At the PBE level, SnPbGe2Si16 (space group Pm) (under biaxial strain of +3% in the (001) plane) shows an a of 7.035 Å, a b of 4.123 Å, a lattice parameter c of 16.24 Å, a ρ_calc of 3.276 g/cc, an average nearest-neighbor distance of 2.407 Å and a shortest Ge–neighbor distance in the first coordination shell of 2.433 Å.